Simulation summary

At the ωB97X-D3(BJ) level, the gas-phase oxidative addition TaHCp2 + H2 → TaH3Cp2 shows a first reactant's Hirshfeld charge on tantalum of 0.24 e, a length of the reacting H–H bond in the second reactant of 0.76 Å and a Mayer bond order (MBO) of the second reactant's reacting H–H bond of 1.00. At the ωB97X-D3(BJ) level, the gas-phase addition Ta((CH3)3CN)(N(CH3)2)3 + BH3 → TaH(BH2NC(CH3)3)(N(CH3)2)3 shows a first reactant's Hirshfeld charge on tantalum of 0.67 e, a d(B–H) of the reacting bond in the second reactant of 1.20 Å, a second-reactant Mayer bond order for the B–H bond that undergoes reaction of 0.98 and a charge on the boron centre in the second reactant by Hirshfeld partitioning of 0.18 e.